Calculated properties

Formula  Method  Result
Mo2N(001) (I4_1/amd) grown on CdS(100) (F-43m)  r2SCAN+rVV10  shortest nearest-neighbor distance across the interface 2.55 angstrom; interface dipole Δ -2.37 eV
Sr(0001) (P6_3/mmc) grown on Ba2TiO4(001) (P2_1/c)  r2SCAN+rVV10  shortest nearest-neighbor distance across the interface 2.43 angstrom; interface dipole Δ 2.21 eV
V2C(110) (Pbcn) grown on Ge(110) (Fd-3m)  r2SCAN+rVV10  shortest nearest-neighbor distance across the interface 2.47 angstrom; interface dipole Δ -0.812 eV
P63/mmc MoTe2(0001) on P6322 SrTa4O11(11-20)  r2SCAN+rVV10  shortest nearest-neighbor distance across the interface 3.01 angstrom
P-3m1 CaZn2P2(0001) on P41212 SiO2(001)  r2SCAN+rVV10  shortest nearest-neighbor distance across the interface 1.85 angstrom
Ag(111) (Fm-3m) grown on CrI3(0001) (R-3)  r2SCAN+rVV10  shortest nearest-neighbor distance across the interface 2.88 angstrom; interface dipole Δ -0.573 eV
Fm-3m Pt(111) on P-3m1 Hf2N2S(0001), fit 2  r2SCAN+rVV10  shortest nearest-neighbor distance across the interface 2.04 angstrom; interface dipole Δ 1.08 eV
Ag(100) (Fm-3m) grown on SiC2N4(100) (Pn-3m)  r2SCAN+rVV10  shortest nearest-neighbor distance across the interface 2.27 angstrom; interface dipole Δ -2.30 eV
P6/mmm YSi2(10-10) on P-4m2 AlGaAs2(112) [zincblende (110)], fit 4  r2SCAN+rVV10  shortest nearest-neighbor distance across the interface 2.32 angstrom; interface dipole Δ -0.198 eV
TaRu(101) (P4/mmm) grown on Sc2O2S(0001) (P6_3/mmc)  r2SCAN+rVV10  shortest nearest-neighbor distance across the interface 2.04 angstrom; interface dipole Δ 0.985 eV
Hf2S(0001) (P6_3/mmc) grown on GeO2(100) (P4_2/mnm)  r2SCAN+rVV10  shortest nearest-neighbor distance across the interface 2.05 angstrom; interface dipole Δ -1.21 eV
Ag(100) (Fm-3m) grown on Cu2ZnGeSe4(001) (I-42m)  r2SCAN+rVV10  shortest nearest-neighbor distance across the interface 2.66 angstrom; interface dipole Δ -0.0759 eV
PdCoO2(01-12) (R-3m) grown on AlP(110) (F-43m)  r2SCAN+rVV10  shortest nearest-neighbor distance across the interface 1.81 angstrom; interface dipole Δ -0.00794 eV
Al(111) (Fm-3m) grown on Ba3SiO5(001) (I4/mcm), lattice match 3  r2SCAN+rVV10  shortest nearest-neighbor distance across the interface 1.76 angstrom; interface dipole Δ 4.21 eV
Fm-3m Cu(100) on C2221 Y3TaO7(010)  r2SCAN+rVV10  shortest nearest-neighbor distance across the interface 1.93 angstrom; interface dipole Δ 0.511 eV
InGaAs2(100) (P-4m2) [zincblende (110)] grown on C(110) (Fd-3m)  r2SCAN+rVV10  shortest nearest-neighbor distance across the interface 1.99 angstrom
SrGa4(103) (I4/mmm) grown on Ag2ZnSnS4(103) (I-42m)  r2SCAN+rVV10  shortest nearest-neighbor distance across the interface 2.35 angstrom; interface dipole Δ -0.697 eV
FePt(100) (P4/mmm) grown on InGa3N4(010) (Cm) [wurtzite (11-20)]  r2SCAN+rVV10  shortest nearest-neighbor distance across the interface 2.05 angstrom; interface dipole Δ 0.243 eV
NbB(010) (Cmcm) grown on Ca2SnO4(010) (Pbam), lattice match 4  r2SCAN+rVV10  shortest nearest-neighbor distance across the interface 1.94 angstrom; interface dipole Δ -0.237 eV
PdGa(111) (P2_13) grown on LaB6(111) (Pm-3m)  r2SCAN+rVV10  shortest nearest-neighbor distance across the interface 2.09 angstrom
MoC(10-11) (P-6m2) grown on LuTaO4(010) (P2/c)  r2SCAN+rVV10  shortest nearest-neighbor distance across the interface 2.12 angstrom; interface dipole Δ 0.415 eV
I41/amd YSi2(101) on I-42m Cu2ZnGeS4(110)  r2SCAN+rVV10  shortest nearest-neighbor distance across the interface 2.26 angstrom; interface dipole Δ -1.66 eV
Pt(100) (Fm-3m) grown on Ca2ZnN2(001) (I4/mmm)  r2SCAN+rVV10  shortest nearest-neighbor distance across the interface 2.06 angstrom; interface dipole Δ 3.93 eV
BaNbO3(111) (Pm-3m) grown on Ta2O5(100) (C2/c)  r2SCAN+rVV10  shortest nearest-neighbor distance across the interface 2.01 angstrom; interface dipole Δ -0.243 eV